compound  space group  case  theory  remark  result
alpha-quartz SiO2  P3221  F on O's site next to P on Si's site, charge 0, C1 symmetry, local vibrational mode: the highest of 3, mostly of atoms other than the defect's P and F, in a phonon gap  HSE06 at r2SCAN's lattice  its lab check passed, but had no case like this  harm. freq. 976 cm^-1
gaseous ZnClBr  -  name: bromochlorozinc  ωB97X-D3(BJ)  -  harmonic vibrational wavenumber (mode 1 of 4, in increasing order) 94 cm^-1; harmonic vibrational wavenumber (mode 2 of 4, in increasing order) 94 cm^-1; harmonic vibrational wavenumber (mode 3 of 4, in increasing order) 279 cm^-1; harmonic vibrational wavenumber (mode 4 of 4, in increasing order) 481 cm^-1
2H-WSe2  P63/mmc  O on Se's site, 2H polytype, at the measured lattice, charge 0, C3v symmetry, local vibrational mode: the 2nd highest of 3, 2-fold degenerate  DFT-PBEsol  -  harm. freq. 484 cm^-1
monoclinic HZO (HfZrO4)  Pc, no. 7  H_i-C_O pair, polar orthorhombic phase, Hf and Zr in alternate (001) planes, charge +3, at a 3-fold site of O, C1 symmetry, local vibrational mode: the 2nd highest of 5, a bend or wag of H across its bond to C  RPBE at r2SCAN's lattice  the structure may be metastable in r2SCAN  harm. freq. 1321 cm^-1
(0001)-oriented β-Si3N4 with 6.0 NH2 and 6.0 NH surface species per nm²  -  band of the symmetric C-H stretch of CH3 bonded to C (3 modes per cell) at the reacting site after the step N-H* + Hf(NEtMe)4 → N-Hf(NEtMe)3* + HNEtMe, 1.5 nm² cell  rev-vdW-DF2  such values missed their lab check in r2SCAN+rVV10; the product may have lower forms  ω_harm (intensity-weighted mean) 2931 cm^-1
amorphous HfO2 surface carrying 6.7 × 10¹⁴ OH/cm²  -  band of the O-H stretch of OH bonded to Hf (one mode per cell), 1.2 nm² cell  rev-vdW-DF2  such values missed their lab check in r2SCAN+rVV10; one small patch, and a learned potential made the glass  harm. freq. 3721 cm^-1
H-terminated 4H-SiC(000-1) (one H per surface C atom)  -  band of the C-H stretch of CH bonded to three Si (12 modes per cell), 1.0 nm² cell  r2SCAN+rVV10  -  ω_harm (intensity-weighted mean) 2986 cm^-1; anharmonic wavenumber ν̃_anh (Morse approximation) 2854 cm^-1; ω_harm (D in place of H) 2190 cm^-1
zinc-blende SiGe  -  point defect C_i, an ordered alloy, charge 0, C2v symmetry, local vibrational mode: the 3rd highest of 3, mostly of atoms other than the defect's C  PBEsol at r2SCAN's lattice  -  harmonic vibrational frequency (64-site supercell, single k-point) 471 cm^-1
α-Al2O3  R-3c  F on O's site next to interstitial H, charge -2, C1 symmetry, local vibrational mode: the 2nd highest of 3, a bend or wag of H across its bonds to Al and Al  DFT (r2SCAN)  -  harm. freq. 1371 cm^-1; harmonic vibrational frequency (80-site supercell, single k-point) 1390 cm^-1; harmonic frequency with the defect's H replaced by D 1002 cm^-1
clean Si(100)-p(2×2) with buckled dimers  -  band of the Mo-O stretch of O bonded to Mo and Si (mixed with the skeletal bend at Si bonded to O and three Si; one mode per cell) at the reacting site after the step MoO2Cl2 → MoO2Cl* + Cl*, 1.2 nm² cell  rev-vdW-DF2  the product may have lower forms  harm. freq. 585 cm^-1
gaseous PtOBr2⁻  -  doublet, anion of: dibromooxoplatinum  ωB97X-D3(BJ)  -  harmonic vibrational wavenumber (mode 1 of 6, in increasing order) 71 cm^-1; harmonic vibrational wavenumber (mode 2 of 6, in increasing order) 85 cm^-1; harmonic vibrational wavenumber (mode 3 of 6, in increasing order) 132 cm^-1; harmonic vibrational wavenumber (mode 4 of 6, in increasing order) 214 cm^-1; harmonic vibrational wavenumber (mode 5 of 6, in increasing order) 249 cm^-1; harmonic vibrational wavenumber (mode 6 of 6, in increasing order) 769 cm^-1
InGaZnO4  P2/m  Si on Ga's site next to a vacancy of In, Ga and Zn ordered in rows, charge -2, C1 symmetry, local vibrational mode: the 2nd highest of 4, mainly a stretch of O-Si  PBEsol at r2SCAN's lattice  its lab check passed, but had no case like this  harm. freq. 846 cm^-1
beta-gallia  C2/m, no. 12  V_Ga-N_O pair, charge +3, at a 4-fold site of Ga and a 3-fold site of O, C1 but nearly Cs symmetry, local vibrational mode: the 3rd highest of 3, mostly of atoms other than the defect's N  HSE06 at r2SCAN's lattice  its lab check passed, but had no case like this; the defect's name may not fit its relaxed structure  harm. freq. 986 cm^-1
(2×1)-reconstructed Ge(100) surface with each dimer capped by one OH and one H and all OH on the same side of the row  -  band of the bend of OH bonded to Ge (2 modes per cell) at the reacting site after the step O-H* + MoO2Cl2 → O-MoO2Cl* + HCl, 1.3 nm² cell  DFT-PBEsol  the product may have lower forms  ω_harm (intensity-weighted mean) 882 cm^-1
Si2N2O  Cmc21  N on O's site, charge -1, Cs symmetry, local vibrational mode: the highest of 2, an asymmetric Si-N-Si stretch  DFT (r2SCAN)  its lab check passed, but had no case like this  harm. freq. 1317 cm^-1; harmonic frequency ω with nitrogen-15 substituted for the defect's nitrogen-14 atom 1284 cm^-1
wurtzite ZnO  P63mc  Ag on Zn's site next to interstitial H, charge 0, Cs symmetry, local vibrational mode: the highest of 4, mainly a stretch of O-H  PBEsol at r2SCAN's lattice  -  harm. freq. 3200 cm^-1
bare AlN(10-10)  -  band of the Mo-O stretch of O bonded to Al and Mo (mixed with the Al-O stretch of O bonded to Al and Mo; one mode per cell) at the reacting site after the step MoO2Cl2 → MoO2Cl* + Cl*, 0.9 nm² cell  DFT-PBEsol  the product may have lower forms  harm. freq. 780 cm^-1
clean Si0.75Ge0.25(001)-2×1  -  band of the antisymmetric Si-Cl stretch of Cl bonded to Si (one mode per cell) at the reacting site after the step SiH2Cl2(g) → SiHCl2* + H* (at the two atoms of one dimer (bare Si and bare Si)), 2.4 nm² cell  rev-vdW-DF2  the product may have lower forms  harm. freq. 536 cm^-1